First-principles data

Tc solute in Al at 600 K by r2SCAN meta-GGA → volume misfit of the solute atom -6.05 Å^3